Calculations on an Ag substitutional on Ga (AgGa) in wurtzite gallium nitride (P6₃mc) (most favourable atomic arrangement for each defect charge) with HSE06 (remark: a doubtful electronic state; not checked against measurements) yield a variation in defect formation energy with Fermi level at the top of the valence band, charge state -1, isotropic volume change of -1.5% of 151 meV, a variation in defect formation energy with Fermi level at the top of the valence band, charge state -1, isotropic volume change of +1.5% of -149 meV, a formation energy at +2% (001) biaxial strain relative to the unstrained crystal, charge state -1, Fermi level at the valence band maximum of -502 meV and a ΔE_form (+1% strain, uniaxial stress ∥ [100], q = -1, E_F at VBM, most stable orientation) of -101 meV.